Calculated properties

According to a mean-field microkinetic model on r2SCAN+rVV10//rev-vdW-DF2 (worse than guessing on published processes), thermal (non-plasma) ALD of MoSi₂ on the Mo/Si-terminated tetragonal MoSi₂(110) surface, Mo(C₆H₆)₂ first, then SiCl₄, then H₂ (doses: 10 Pa for 2 s then 100 Pa for 10 s then 100 Pa for 10 s, with 5 s purges) (remark: this model missed its lab check; the model has no sink for the precursor's carbon, so any that stays limits growth; no growth of MoSi2; that may be false, as this functional puts deposition too far uphill) has a net growth per cycle of molybdenum at a deposition temperature of 200 °C of 0.030 atoms/nm² and a net growth per cycle of silicon at a deposition temperature of 200 °C of 0.060 atoms/nm².